DFT results

Q: What does HISS give for a (100)-cut slab of Ru-Co compound Ru₂Co₃ (approximately 11 Å thick, {211} in cubic notation, with iron replacing the outermost ruthenium)?
A: The density of states N(E) averaged over approximately EF ± 0.2 eV is 0.309 states/eV per atom, the spin polarization ratio near the Fermi energy is -12.36 % and the largest local magnetic moment (spin contribution) is 3.323 μB.